| formula | case | theory | shortest I-Co distance (adsorbate I, surface Co) [Å] | shortest Si-Co distance (adsorbate Si, surface Co) [Å] | shortest Si_ads–Si_surf distance [Å] | shortest H-Co distance (adsorbate H, surface Co) [Å] | longest I-Si bond length in the adsorbate [Å] | Si–H bond length in the adsorbate [Å] |
|---|---|---|---|---|---|---|---|---|
| SiHI2 adsorbed on Si-terminated CoSi2(111) precovered with 5.4 Co per nm² | 1.12 nm² cell | rev-vdW-DF2 | 2.57 | 2.28 | 2.77 | 1.65 | 2.75 | 1.67 |